Simulation summary

diamond-cubic Ge (Fd-3m, #227), pair made of a substitutional S atom and a substitutional B atom (SGe–BGe), at the measured lattice, charge 0, spin 1/2, about Cs symmetry, nucleus: Ge with 4 Ge at 2.45 Å, 6.12 Å from the atom with the most spin, mean of 2 alike by r2SCAN on HSE06 geometries (remark: the isotropic part lacks core polarization) -> isotropic ⁷³Ge hyperfine constant -12.5 MHz, ⁷³Ge dipolar hyperfine constant T (A∥ = a_iso + 2T) -1.12 MHz
hexagonal GeO2, pair made of Y incorporated on the Ge sublattice and P incorporated on the Ge sublattice (YGe–PGe), charge +1, spin 1/2, about C1 symmetry, nucleus: Ge with 4 O at 1.71 to 1.77 Å, 4.04 Å from the atom with the most spin by DD-PBE0 on HSE06 geometries (remark: a lower, rearranged state exists; the isotropic part lacks core polarization) -> isotropic ⁷³Ge hyperfine constant 0.78 MHz, ⁷³Ge dipolar hyperfine constant T (A∥ = a_iso + 2T) -0.05 MHz